DD-RSH-CAM gives Ba_Hf in HfO₂ (space group No. 29) a distance between Ba and its nearest neighbor O in the 0 charge state of 2.33 Å, a barium displacement from the lattice site in the 0 charge state of 0.21 Å, a distance between Ba and its nearest neighbor O in the -1 charge state of 2.33 Å, a barium displacement from the lattice site in the -1 charge state of 0.23 Å, a distance between Ba and its nearest neighbor O in the -2 charge state of 2.30 Å and a barium displacement from the lattice site in the -2 charge state of 0.16 Å.
DD-RSH-CAM predicts that Ba_Mg in MgO (space group No. 225) has a distance between Ba and its nearest neighbor O in the +3 charge state of 2.25 Å, a barium displacement from the lattice site in the +3 charge state of 0.03 Å, a distance between Ba and its nearest neighbor O in the +2 charge state of 2.26 Å, a barium displacement from the lattice site in the +2 charge state of 0.03 Å, a distance between Ba and its nearest neighbor O in the +1 charge state of 2.26 Å and a barium displacement from the lattice site in the +1 charge state of 0.03 Å.
DFT-r2SCAN gives Ba_Ce in cubic CeO₂ a distance between Ba and its nearest neighbor O in the +2 charge state of 2.56 Å, a barium displacement from the lattice site in the +2 charge state of 0.09 Å, a distance between Ba and its nearest neighbor O in the 0 charge state of 2.54 Å and a barium displacement from the lattice site in the 0 charge state of 0.14 Å.
DFT-r2SCAN gives Ba_Al in alpha-Al₂O₃ a distance between Ba and its nearest neighbor O in the 0 charge state of 2.20 Å, a barium displacement from the lattice site in the 0 charge state of 0.60 Å, a distance between Ba and its nearest neighbor O in the -1 charge state of 2.22 Å and a barium displacement from the lattice site in the -1 charge state of 0.61 Å.
DFT-HSE06 gives Ba on Zn's site in ZnInGaO4 (space group R3m) (remark: this charge state isn't settled) a distance between Ba and its nearest neighbor O in the 0 charge state of 2.32 Å and a barium displacement from the lattice site in the 0 charge state of 0.25 Å.
DFT-r2SCAN gives Ba on Pb's site in PbZrO3 (space group Pbam) (on the 4h site with 8 O neighbours at a mean 2.73 Å) a distance between Ba and its nearest neighbor O in the 0 charge state of 2.64 Å and a barium displacement from the lattice site in the 0 charge state of 0.26 Å.